DFT (r2SCAN) gives K2ZrO3 [Pnma] a band center of the strongest IR absorption of 363 cm^-1, a band strength A of the most intense IR absorption of 1403 km/mol, a total infrared absorption intensity of 3321 km/mol and a frequency of the highest polar LO mode of 759 cm^-1.

DFT (r2SCAN) gives olivine-type Mg₂GeSe₄ a band center of the strongest IR absorption of 250 cm^-1, a band strength A of the most intense IR absorption of 430 km/mol, a total infrared absorption intensity of 2241 km/mol and a frequency of the highest polar LO mode of 320 cm^-1.